With MS2, we obtain for MoTaW2 [Ama2] a mean density of states in a window of roughly ±0.4 eV centred on E_F of 0.694 states/eV per atom.
Calculations on SnNbS2Se2 [Pmm2] with PBE+D3(BJ) yield a mean density of states in a window of roughly ±0.4 eV centred on E_F of 0.332 states/eV per atom.
With GGA-PBE, we obtain for ZrHf3C3N [Pmmm] a mean density of states in a window of roughly ±0.4 eV centred on E_F of 0.198 states/eV per atom.
Calculations on a gold dopant on a copper site in cubic perovskite potassium copper trifluoride (25% Au) with revPBE+D3(BJ) yield a mean density of states in a window of roughly ±0.4 eV centred on E_F of 0.299 states/eV per atom.
Calculations on NiIrAs [P4/nmm] with r²SCAN yield a mean density of states in a window of roughly ±0.4 eV centred on E_F of 0.209 states/eV per atom.
With r²SCAN, we obtain for VScS2Se2 [P3m1] a mean density of states in a window of roughly ±0.4 eV centred on E_F of 0.318 states/eV per atom, a spin polarization near the Fermi level of 12.25 % and a maximum atom-resolved spin moment of 0.942 μ_B.
With GGA-PBEsol, we obtain for a nitrogen dopant on a selenium site (next to 3 Sn) in Sn3HfSe8 [R-3m] (1 in 16) (remark: doubtful) a mean density of states in a window of roughly ±0.4 eV centred on E_F of 0.281 states/eV per atom.
With LDA, we obtain for a niobium dopant on a tungsten site (next to 1 As, 5 I and 2 W) in WAsI [Pm] (25% Nb) a mean density of states in a window of roughly ±0.4 eV centred on E_F of 0.461 states/eV per atom.
With LDA, we obtain for cubic Laves phase Mo2Hf a mean density of states in a window of roughly ±0.4 eV centred on E_F of 0.608 states/eV per atom.
Calculations on a germanium dopant on an arsenic site in ordered In0.5Al0.5As0.5Sb0.5 [R3m] (1 in 7) with r²SCAN yield a mean density of states in a window of roughly ±0.4 eV centred on E_F of 0.127 states/eV per atom.
Calculations on Y substituting for Zr in ZrTi2 [P6/mmm] (8.33% Y) with GGA-PBEsol yield a mean density of states in a window of roughly ±0.4 eV centred on E_F of 1.133 states/eV per atom.
Calculations on a neutral germanium self-interstitial in Sn3CGe2 [P3m1] (24-atom cell) with GGA-PBEsol yield a mean density of states in a window of roughly ±0.4 eV centred on E_F of 0.279 states/eV per atom.
With r²SCAN, we obtain for the (11-20) surface of alpha-NiS [P63/mmc] (3.4 Å film) a mean density of states in a window of roughly ±0.4 eV centred on E_F of 0.891 states/eV per atom.
Calculations on a phosphorus dopant on a sulfur site (next to 1 Nb and 2 W) in a sheet of WNbS4 (4.17% P) with GFN1-xTB (tight binding) yield a mean density of states in a window of roughly ±0.4 eV centred on E_F of 0.620 states/eV per atom.
With WC, we obtain for a substitutional rhenium atom in molybdenum (3.12% Re) a mean density of states in a window of roughly ±0.4 eV centred on E_F of 0.686 states/eV per atom.
Calculations on Al3Ba3SiGe2 [R32] with GGA-PBE yield a mean density of states in a window of roughly ±0.4 eV centred on E_F of 0.524 states/eV per atom.
With AM05, we obtain for a tin dopant on a molybdenum site in RuMoN2 [P63/mmc] (12.5% Sn) a mean density of states in a window of roughly ±0.4 eV centred on E_F of 0.748 states/eV per atom.
Calculations on a sulfur dopant on a nitrogen site (site 2 of 3) in ordered Zr0.8Ti0.2N [R-3m] (6.67% S) with LDA yield a mean density of states in a window of roughly ±0.4 eV centred on E_F of 0.373 states/eV per atom.
With LDA, we obtain for a neutral C interstitial in Li [Im-3m] (54-atom cell) a mean density of states in a window of roughly ±0.4 eV centred on E_F of 0.472 states/eV per atom.
With GGA-PBE, we obtain for a substitutional iron atom (site 2 of 2) in dhcp cobalt (25% Fe) a mean density of states in a window of roughly ±0.4 eV centred on E_F of 1.120 states/eV per atom, a spin polarization near the Fermi level of -52.03 %, a net spin magnetic moment per cell of 7.306 μ_B and a maximum atom-resolved spin moment of 2.436 μ_B.
Calculations on TaTiO4 [Cmmm] with r²SCAN yield a mean density of states in a window of roughly ±0.4 eV centred on E_F of 0.438 states/eV per atom, a spin polarization near the Fermi level of 68.77 % and a maximum atom-resolved spin moment of 0.574 μ_B.
With SCAN, we obtain for a neutral oxygen interstitial in Al4CuIr [I422] (24-atom cell) a mean density of states in a window of roughly ±0.4 eV centred on E_F of 0.341 states/eV per atom.
With vdW-DF-cx, we obtain for Zr3HfCN3 [Pmmm] a mean density of states in a window of roughly ±0.4 eV centred on E_F of 0.294 states/eV per atom.
With r²SCAN, we obtain for W2MoN3 [R32] a mean density of states in a window of roughly ±0.4 eV centred on E_F of 0.532 states/eV per atom.